DFT results

triclinic TaNbMo2As4 in P-1, 2/2 superlattice
functional: PET-MAD-S 1.6 (machine-learned potential)
bulk modulus K: 140 GPa

monoclinic Ti2Ta2Si3Ge in Pm
functional: DFT-PBE
average distance between Ti and its 11 nearest neighbours: 2.805 Å

orthorhombic KNaLi2Te2 in Pccm, 2/2 superlattice
functional: MACE-MPA-0+D3(BJ) (machine-learned potential)
G_VRH: 12.87 GPa
Young's modulus E in the Hill approximation: 33.25 GPa

diindium trisulfide, sheet, two monolayers in the same orientation, sulfur above sulfur
functional: PBE+D3(BJ)
a: 3.801 Å
average nearest-neighbour interatomic distance: 2.583 Å
out-of-plane distance between the outermost atoms: 15.68 Å
center-to-center interlayer distance: 9.627 Å

tantalum disulphide, sheet, two monolayers stacked with a 180° twist, sulfur over hollow sites
functional: PBE+D3(BJ)
N(E) within ~0.2 eV of E_F: 0.737 states/eV per atom
binding energy per unit area between the two layers: 0.545 J m-2

monoclinic TaSnSe2S2 in P2/m, 2/2 superlattice
functional: PBE+D3(BJ)
formation energy per atom: -0.66 eV per atom

tungsten(IV) selenide, sheet, bilayer, parallel stacking, Se over W
functional: r2SCAN+rVV10
remark: doubtful
VBM depth below vacuum: 5.25 eV

rhombohedral AuBiNCl in R3m
functional: vdW-DF-cx
remark: doubtful: it includes the strain energy of another functional's geometry
formation energy per atom: 0.41 eV per atom

triclinic CoCuAs2P2 in P-1, 2/2 superlattice
functional: SCAN
remark: doubtful: it includes the strain energy of another functional's geometry
formation energy per atom: -0.15 eV per atom

fcc scandium
functional: LAK
N(E) within ~0.4 eV of E_F: 1.690 states/eV per atom

PbI2, sheet, two layers, parallel, I over Pb
functional: SCAN
CBM depth below vacuum: 3.85 eV

SnSSe, sheet
functional: PBE+D3(BJ)
remark: doubtful
CBM depth below vacuum: 5.36 eV

gallium monoselenide, sheet, two monolayers stacked with a 180° twist, selenium over hollow sites
functional: DFT-HSE06
theoretical band-gap energy: 2.29 eV

orthorhombic RbCaYTe3 in Cmcm
functional: revTPSS
remark: doubtful: it includes the strain energy of another functional's geometry
formation energy per atom: -1.38 eV per atom

rhombohedral NbSTe in R3m
functional: PBE+D3(BJ)
D_calc: 6.447 g/cc
average nearest-neighbour interatomic distance: 2.572 Å
a: 3.463 Å
c-axis length: 18.80 Å
average distance between Nb and its 6 nearest neighbours: 2.630 Å

trigonal Mn2Ni2SeSTe2 in P3m1, 1/1 superlattice
functional: SevenNet-l3i5 (machine-learned potential)
remark: doubtful: it relaxed to a cell whose proportions differ from the given one's by over 8%
formation energy per atom: -0.17 eV per atom